Calculated properties

Calculations on NiBe2 in I4/mmm with r2SCAN meta-GGA yield a lowest optical phonon frequency ω_opt(Γ) of 406 cm-1 and a frequency of the highest optical mode at q = 0 neglecting LO–TO splitting of 594 cm-1. With r2SCAN+U, we obtain for rhombohedral Cu2OsTaO6 in R-3, no. 148 a lowest optical phonon frequency ω_opt(Γ) of 76 cm-1 and a frequency of the highest optical mode at q = 0 neglecting LO–TO splitting of 833 cm-1. Calculations on trigonal NbCr2C2 in P-3m1, no. 164 with r2SCAN meta-GGA yield a lowest optical phonon frequency ω_opt(Γ) of 167 cm-1 and a frequency of the highest optical mode at q = 0 neglecting LO–TO splitting of 650 cm-1. With r2SCAN meta-GGA, we obtain for trigonal Ti4Mn6AlGe in P-3m1, no. 164 a lowest optical phonon frequency ω_opt(Γ) of 125 cm-1 and a frequency of the highest optical mode at q = 0 neglecting LO–TO splitting of 444 cm-1. Calculations on rhombohedral CoNi2Cu2 in R-3m, no. 166 with r2SCAN meta-GGA yield a lowest optical phonon frequency ω_opt(Γ) of 79 cm-1 and a frequency of the highest optical mode at q = 0 neglecting LO–TO splitting of 291 cm-1. With r2SCAN+rVV10, we obtain for trigonal Co3RhBi4 in P-3m1, no. 164 a lowest optical phonon frequency ω_opt(Γ) of 58 cm-1 and a frequency of the highest optical mode at q = 0 neglecting LO–TO splitting of 203 cm-1. With r2SCAN meta-GGA, we obtain for cubic TaCo6Zn in Fm-3m, no. 225 a lowest optical phonon frequency ω_opt(Γ) of 96 cm-1 and a frequency of the highest optical mode at q = 0 neglecting LO–TO splitting of 280 cm-1. Calculations on CoNi6Ga in P-6m2 with r2SCAN meta-GGA yield a lowest optical phonon frequency ω_opt(Γ) of 56 cm-1 and a frequency of the highest optical mode at q = 0 neglecting LO–TO splitting of 300 cm-1. With r2SCAN+U, we obtain for orthorhombic GeVO4 in Cmmm, no. 65 a lowest optical phonon frequency ω_opt(Γ) of 163 cm-1. Calculations on tetragonal Fe3CoAl4 in I4/mmm, no. 139 with r2SCAN meta-GGA yield a lowest optical phonon frequency ω_opt(Γ) of 122 cm-1 and a frequency of the highest optical mode at q = 0 neglecting LO–TO splitting of 413 cm-1. Calculations on rhombohedral Ca3Pm3TlSnN2 in R-3m, no. 166 with r2SCAN+rVV10 yield a lowest optical phonon frequency ω_opt(Γ) of -33 cm-1 and a frequency of the highest optical mode at q = 0 neglecting LO–TO splitting of 437 cm-1. Calculations on hexagonal Nb6Mn6ZnGaSi4 in P-62m, no. 189 with r2SCAN meta-GGA yield a lowest optical phonon frequency ω_opt(Γ) of 108 cm-1 and a frequency of the highest optical mode at q = 0 neglecting LO–TO splitting of 390 cm-1.